DFT results

A C atom (in C12H28HfO4; bonded to H, O and 2 C; C-O 1.48 Å, C-C 1.51 Å) of reacted Hf(OiPr)4 (split into C9H21HfO3 (on O) and C3H7O (on Si)) on am-SiO2 with a surface OH concentration of 4.1 per nm² (surface concentration Γ = 0.34 nm⁻²) was studied in r²SCAN ΔSCF on r²SCAN+rVV10 geometries (remark: not checked against measurements; one small patch, and a learned potential made the glass; the surface is metastable, as it has a lower form; other products may be lower), where its core-level C 1s binding-energy shift (relative to C bonded to H, O and 2 C in gaseous Hf(OiPr)4) equals 0.37 eV, its initial-state part of the C 1s shift (relative to C bonded to H, O and 2 C in gaseous Hf(OiPr)4) equals 0.95 eV and its final-state (screening) part of the C 1s shift (relative to C bonded to H, O and 2 C in gaseous Hf(OiPr)4) equals -0.58 eV.

Within HSE06 ΔSCF on r²SCAN+rVV10 geometries, a C atom (in C4H12GaN2; bonded to 3 H and N; one of 4 alike) of the adsorbed product of the step O-H* + Ga(NMe2)3 → O-Ga(NMe2)2* + HNMe2 on surface-hydroxylated m-HfO2(-111) (2.3 OH_t and 2.3 OH_br per nm²) (surface concentration Γ = 0.76 nm⁻²) (remark: not checked against measurements; the product may have lower forms) is found to have a core-level C 1s binding-energy shift (relative to C bonded to 3 H and N in gaseous Ga(NMe2)3) of -0.52 eV.